First-principles data

formula, case, functional, remark, result
amorphous HfO2 with 6.7 OH per nm², "reaction O-H* + HfCp2Cl2 → O-Hf(C5H5)2Cl* + HCl (HfCp2Cl2 = dichlorobis(cyclopentadienyl)hafnium) at a full inhibitor layer of (dimethylamino)trimethylsilane (bound by SiMe3(NMe2) + H* → SiC3H9* + C2H7N; 2.5 per nm²), 1.19 nm² cell", HSE06-D3(BJ)//r²SCAN+rVV10, not checked against measurements; one patch of a glass that a learned potential made, "ETS relative to the separated reactants 1.02 eV; energy barrier with respect to the adsorbed state 1.97 eV; increase in TS energy caused by the inhibitor, relative to the uninhibited surface, each at its best site 1.82 eV; reaction energy from the separated reactants to the separated products 1.72 eV"
bare Ru(0001) slab, "reaction [C2H3O2]* + RuCpEt(CO)2 → [C2H3O2]Ru(C5H5)Et(CO)* + CO (RuCpEt(CO)2 = dicarbonyl(cyclopentadienyl)(ethyl)ruthenium) at a full inhibitor layer of acetic acid (bound by AcOH → C2H3O2* + ½ H2; 7.6 per nm²), 1.57 nm² surface unit cell", optB88-vdW//r²SCAN+rVV10, not checked against measurements; a higher saddle may lie on the way; an unconfirmed saddle, ETS relative to the separated reactants 2.43 eV; energy barrier with respect to the adsorbed state 3.03 eV
bare W(110) slab, "reaction Hf(NMe2)4 → C8H23HfN4* + H* (by C-H scission; Hf(NMe2)4 = tetrakis(dimethylamido)hafnium) at a full inhibitor layer of thiophene (bound by thiophene → C4H4S*; 2.7 per nm²), 1.48 nm² surface unit cell", optB88-vdW//r²SCAN+rVV10, not checked against measurements, "ETS relative to the separated reactants -0.04 eV; energy barrier with respect to the adsorbed state 1.10 eV; increase in TS energy caused by the inhibitor, relative to the uninhibited surface, each at its best site 2.89 eV; reaction energy before product desorption, relative to the separated reactants -0.44 eV"
amorphous SiO2 with 4.1 OH per nm², "reaction O-H* + Hf(NMe2)4 → O-Hf(NMe2)3* + HNMe2 (Hf(NMe2)4 = tetrakis(dimethylamido)hafnium) at a full inhibitor layer of acetic acid (bound by AcOH + OH* → C2H3O2* + H2O; 3.4 per nm²), 1.45 nm² cell", r²SCAN+rVV10, "not checked against measurements; from a constrained structure, not a true saddle; one patch of a glass that a learned potential made; the slab has a lower form", ETS relative to the separated reactants 0.04 eV; energy barrier with respect to the adsorbed state 1.12 eV
bare TiN(100), "reaction Ru(EtCp)2 → C14H17Ru* + H* (by C-H scission, on the surface's metal atoms; Ru(EtCp)2 = bis(ethylcyclopentadienyl)ruthenium) at a full inhibitor layer of 1,3-dimethylimidazol-2-ylidene (bound by IMe → C5H7N2* + ½ H2; 3.4 per nm²), less one molecule per cell,, 1.78 nm² cell", rev-vdW-DF2//r²SCAN+rVV10, not checked against measurements; a higher saddle may lie on the way; an unconfirmed saddle, "ETS relative to the separated reactants 1.11 eV; energy barrier with respect to the adsorbed state 1.91 eV; increase in TS energy caused by the inhibitor, relative to the uninhibited surface, each at its best site 0.63 eV"
fluorinated silica glass (SiOF) at 7 at.% F (simulated as Si36F8O68), "reaction Si-F + HBr → Si-Br + HF of one molecule with one Si-F bond, single representative bond, r = 1.58 Å, attacked Si: r(Si-F) = 1.58 Å, r(Si-O) = 1.60/1.60/1.63 Å, leaving F: bound to 1 Si", r²SCAN+rVV10, "barely checked against measurements; the glass is a bond-switching model; probably about 0.2 eV too low, to judge by coupled cluster on molecules", energy of the activated complex relative to the free gas and the bare glass 1.61 eV; ΔE‡ relative to the molecule's lowest minimum beside the bond 1.76 eV
glassy Zn2SiO4, "reaction Si-O + HF → Si-F + H-O of one molecule with one Si-O bond, lowest identified by screening such bonds", rev-vdW-DF2 on r²SCAN+rVV10 geometries, "barely checked against measurements; a learned potential made the glass; probably about 0.2 eV too low, to judge by coupled cluster on molecules; the search is unsure in glasses with a metal; the molecule may have easier ways to react; a higher saddle may lie on the way", energy of the activated complex relative to the free gas and the bare glass -0.45 eV
glassy HfSiO4, "reaction Hf-O + NH3 → Hf-NH2 + H-O of one molecule with one Hf-O bond, lowest identified by screening such bonds", r²SCAN+rVV10, "barely checked against measurements; a learned potential made the glass; probably about 0.2 eV too low, to judge by coupled cluster on molecules; the search is unsure in glasses with a metal; the attacked bond doesn't fully break", energy of the activated complex relative to the free gas and the bare glass -0.29 eV
bare Cu(111) slab, "reaction [C2H3O2]* + Ta(NMe2)5 → NMe2* + [C2H3O2]Ta(NMe2)4* (Ta(NMe2)5 = pentakis(dimethylamido)tantalum) at a full inhibitor layer of acetic acid (bound by AcOH → C2H3O2* + ½ H2; 6.7 per nm²), less one molecule per cell,, 1.48 nm² surface unit cell", r²SCAN+rVV10, "not checked against measurements; a surface atom is drawn up, over an unknown barrier; from a constrained structure, not a true saddle; the constraint may raise the top", ETS relative to the separated reactants 1.00 eV; energy barrier with respect to the adsorbed state 1.86 eV
amorphous Si3N4 with 4.3 NH2 and 4.3 NH per nm², "reaction RuO4 → RuO4* (in which the surface's Si-N bond parts) at a full inhibitor layer of butanoic acid (bound by nPrCOOH + NH2* → C4H7O2* + NH3; 4.3 per nm²), less one molecule per cell,, 1.16 nm² cell", optB88-vdW//r²SCAN+rVV10, "not checked against measurements; from a constrained structure, not a true saddle; its edge-sharing tetrahedra may be unusually reactive; one patch of a glass that a learned potential made; other bonds change too; the slab has a lower form", "ETS relative to the separated reactants 4.03 eV; energy barrier with respect to the adsorbed state 4.58 eV; increase in TS energy caused by the inhibitor, relative to the uninhibited surface, each at its best site 3.84 eV"
a-Al2O3 with an OH site density of 7.2 sites/nm², "reaction O-H* + MoCl5 → O-MoCl4* + HCl at a full inhibitor layer of hexanethiol (bound by HexSH + OH* → C6H13S* + H2O; 4.5 per nm²), 1.11 nm² surface unit cell", optB88-vdW//r²SCAN+rVV10, "not checked against measurements; from a constrained structure, not a true saddle; one patch of a glass that a learned potential made; the slab has a lower form", "ETS relative to the separated reactants 1.54 eV; energy barrier with respect to the adsorbed state 2.26 eV; increase in TS energy caused by the inhibitor, relative to the uninhibited surface, each at its best site 2.77 eV"
"SiOCN glass (H atomic fraction 11%, model stoichiometry Si40O40N18C10H14)", "reaction Si-O + H2 → Si-H + H-O of one molecule with one Si-O bond, attack at the Si of one SiO3N1 unit, 1.62 Å bond taken as typical, leaving O shared by 2 Si with a bridging angle of 120°", rev-vdW-DF2 on r²SCAN+rVV10 geometries, "barely checked against measurements; the glass is a bond-switching model; probably about 0.2 eV too low, to judge by coupled cluster on molecules; the attacked bond doesn't fully break", energy of the activated complex relative to the free gas and the bare glass 2.72 eV; ΔE‡ relative to the molecule's lowest minimum beside the bond 2.83 eV
a-TiO2 with an OH site density of 4.1 sites/nm², "reaction O-H* + Ru(tmm)(CO)3 → O-Ru(CO)3(tmm·H)* (Ru(tmm)(CO)3 = tricarbonyl(trimethylenemethane)ruthenium) at a full inhibitor layer of trimethoxy(propyl)silane (bound by Si(nPr)(OMe)3 + H* → SiC5H13O2* + CH4O; 2.0 per nm²), less one molecule per cell,, 1.46 nm² surface unit cell", r²SCAN+rVV10, not checked against measurements; one patch of a glass that a learned potential made, "ETS relative to the separated reactants 0.41 eV; energy barrier with respect to the adsorbed state 1.23 eV; increase in TS energy caused by the inhibitor, relative to the uninhibited surface, each at its best site 0.13 eV; reaction energy before product desorption, relative to the separated reactants -0.75 eV"
a-Ta2O5 with an OH site density of 4.7 sites/nm², "reaction O-H* + MoO2Br2 → O-MoO2Br* + HBr, 1.27 nm² surface unit cell", ωB97M-V//r²SCAN+rVV10, r2SCAN+rVV10 missed its lab check on barriers; a lower path may exist; one patch of a glass that a learned potential made; the slab has a lower form, ETS relative to the separated reactants -0.85 eV
bare Mo(110) slab, "reaction [C4H10O3P]* + Ru(tmm)(CO)3 → [C4H10O3P]Ru(tmm)(CO)2* + CO (Ru(tmm)(CO)3 = tricarbonyl(trimethylenemethane)ruthenium) at a full inhibitor layer of butylphosphonic acid (bound by BuPO3H2 → PC4H10O3* + ½ H2; 5.9 per nm²), less one molecule per cell,, 1.54 nm² surface unit cell", optB88-vdW//r²SCAN+rVV10, "not checked against measurements; from a constrained structure, not a true saddle; the reference layer relaxed to a lower form", ETS relative to the separated reactants 4.66 eV; energy barrier with respect to the adsorbed state 5.21 eV
a-InGaZnO4 with an OH site density of 6.9 sites/nm², "reaction Ru(tmm)(CO)3 → Ru(tmm)(CO)2* + CO (Ru(tmm)(CO)3 = tricarbonyl(trimethylenemethane)ruthenium) at a full inhibitor layer of butanethiol (bound by BuSH + OH* → C4H9S* + H2O; 5.2 per nm²), 1.16 nm² surface unit cell", r²SCAN+rVV10, "not checked against measurements; from a constrained structure, not a true saddle; one patch of a glass that a learned potential made; the slab has a lower form", "ETS relative to the separated reactants 5.37 eV; energy barrier with respect to the adsorbed state 5.92 eV; increase in TS energy caused by the inhibitor, relative to the uninhibited surface, each at its best site 4.70 eV"